{"formula": "Ca3MnO4", "sg": "C2/m", "case": "(010) surface, 6.6 Å film", "xc": "PBE+U", "largest spin moment on one atom [μB]": 4.510}
{"formula": "(11-20) ordered Ga0.5Al0.5P0.5Sb0.5 surface", "sg": "R3m", "case": "film thickness 8.2 Å", "xc": "DFT (PBE)", "calculated band gap [eV]": 0.7}
{"formula": "rhombohedral SbI3", "sg": "R-3", "case": "sheet, 1 layer", "xc": "PBE+D3(BJ)", "energy of formation [eV per atom]": -0.6}
{"formula": "(1 1 0) thortveitite-type cadmium pyroarsenate surface", "case": "film thickness 16.7 Å", "xc": "PBE+D3", "remark": "doubtful: it includes the strain energy of another functional's geometry", "surface energy [J/m²]": 0.5}
{"formula": "Co2FeAl", "sg": "Fm-3m", "xc": "DFT (PBEsol)", "lattice constant a [Å]": 5.624, "density [g/cm³]": 7.495, "mean distance to the nearest neighbour [Å]": 2.435, "shortest distance between two atoms [Å]": 2.435, "measured": "a = 5.73 Å (298 K)"}
{"formula": "NbMoS3Se", "sg": "Cm", "case": "ultrathin sheet, 1-layer", "xc": "DFT-LDA", "remark": "doubtful", "work function [eV]": 6.2}
{"formula": "(0 1 0) ordered Zr0.5Ti0.5FeH surface", "sg": "Amm2", "case": "film thickness 9.0 Å", "xc": "DFT (PBE)", "calculated band gap [eV]": 0.0}
{"formula": "MnPt3", "case": "film with its surfaces parallel to the (111) planes, ~9 Å thick, outermost Mn replaced by Ta", "xc": "DFT (PBEsol)", "net moment [μB per atom]": 0.5}
{"formula": "(1 0 0) AgCuIn4 surface", "sg": "I422", "case": "film thickness 6.9 Å", "xc": "DFT (PBE)", "surface energy [J/m²]": 0.5}
{"formula": "ordered WS0.5Se0.5Te", "sg": "P3m1", "case": "neutral W monovacancy (next to 3 S and 3 Se), supercell of 24 atoms", "xc": "DFT-LDA", "net spin moment of the cell [μB]": 0.003, "largest spin moment on one atom [μB]": 0.001}
{"formula": "TiSi2O6", "sg": "C2", "xc": "r2SCAN meta-GGA", "volume [Å³ per atom]": 14}
{"formula": "Sc5InN6", "sg": "Cmmm", "xc": "DFT (PBE)", "energy of formation [eV per atom]": -1.5}